Computed values

Q: What does r²SCAN give for monoclinic calcium magnesium rhodium oxide (Ca₂MgRhO₆) in P2₁/c?
A: The modulus of the magnesium nuclear quadrupole coupling e²Qq/h is 1.60 MHz, the highest nuclear quadrupole resonance frequency of magnesium is 0.461 MHz, the V_zz(Rh) is -0.90 ×10²¹ V/m² and the EFG asymmetry parameter η at the Rh site is 0.24.

Q: What does r²SCAN+rVV10 give for triclinic C₂₄H₁₆Cd₂N₁₈ in P-1?
A: The m_dh* is 13 m_e, the effective density of states in the valence band at 300 K is 1.2e+21 cm^-3 and the energy offset between the first and second valence bands is 0.03 eV.

Q: What does r²SCAN+rVV10 give for β-HgS in F-43m?
A: The density of states at the Fermi energy is 0.004 per eV per atom.

Q: What does r²SCAN give for rhombohedral Sc₄PdCu₂Ag intermetallic in R-3m?
A: The Re(ε) at 633 nm is -4.0 and the dielectric loss factor ε″ at 633 nm wavelength is 6.7.

Q: What does HSE06 give for triclinic CaCrP₂O₇ in P-1?
A: The computed bandgap energy is 4.48 eV.

Q: What does r²SCAN+U give for trigonal lanthanum chromium rhenium oxide (LaCrReO₆) in P-31c?
A: The effective mass of electrons in the (001) plane is 2.6 m_e and the effective electron mass in the c direction is 2.3 m_e.

Q: What does r²SCAN give for Cu5Al2 in Cccm?
A: The Re(ε) at 633 nm is -15 and the dielectric loss factor ε″ at 633 nm wavelength is 9.6.

Task: estimate the r²SCAN result for Rb8Au5Br in I-4.
Answer: plasma frequency 1.02 eV, root-mean-square Fermi velocity 1.63 ×10⁵ m/s, product of resistivity and mean free path 84.9 ×10⁻¹⁶ Ω m², smallest intraband plasma frequency 0.81 eV, ω_p,max 1.10 eV and electrical resistivity times electron mean free path (ρ·λ) for transport along the best axis 74.2 ×10⁻¹⁶ Ω m²